Computed values

compound & space group & system & method & result \\
\hline
lithium hexafluorostannate (Li2SnF6) & P42/mnm & (001) surface, d_slab = 13.8 Å & LDA & electron affinity (EA) 3.87 eV \\
Cr2MnAg2S6 & C2/m & - & r2SCAN & largest on-site spin moment 3.219 Bohr magnetons \\